GGA-PBEsol run on hexagonal MoY3Lu3As2 (P-62m) finished: modulus of rigidity (G) = 38 GPa, modulus of elasticity in tension = 96 GPa
r2SCAN meta-GGA run on trigonal HgHfSc3B7 (P-3m1) finished: heat of formation = -0.86 eV per atom
r²SCANh run on Ag15Pd2Ir15S32 (Pm) finished: theoretical band gap with SOC = 1.07 eV, formation energy ΔE_cp relative to the most competing phases = 19 meV atom⁻¹
r2SCAN meta-GGA run on orthorhombic W2AlCsO8 (Cmcm) finished: heat of formation = -2.53 eV per atom
r2SCAN meta-GGA run on Cs4GeSiAs4 (I222) finished: bulk elastic modulus = 18 GPa
r2SCAN meta-GGA run on cubic HfCa4C9 (Im-3m) finished: bulk elastic modulus = 128 GPa
r2SCAN meta-GGA run on trigonal Hf2YN3 (P-3m1) finished: ρ = 10.87 g/cm3, cohesive energy of the solid = 7.14 eV per atom, electronic density of states at the Fermi level N(E_F) = 0.24 per eV per atom
r2SCAN meta-GGA run on orthorhombic MoScGe (Pnma) finished: modulus of rigidity (G) = 85 GPa, modulus of elasticity in tension = 213 GPa
r2SCAN meta-GGA run on Mn2Ni3Si (P63/mmc), (10-11) surface finished: surface formation energy = 2.25 J/m²
HSE06 hybrid DFT run on rhombohedral Sc2Ba3H6O3 (R-3c) finished: theoretical minimum vertical gap between the valence and conduction bands = 3.75 eV, theoretical band gap with SOC = 3.63 eV
r²SCAN+rVV10 run on Cs2CaMgF6 (Pm-3m) finished: magnetic moment per atom = 0.00 μB/atom
r²SCAN+rVV10 run on Cs8ThPt6 (R-3) finished: ρ = 7.44 g/cm3, formation energy ΔE_cp relative to the most competing phases = 168 meV atom⁻¹, cohesive energy of the solid = 3.50 eV per atom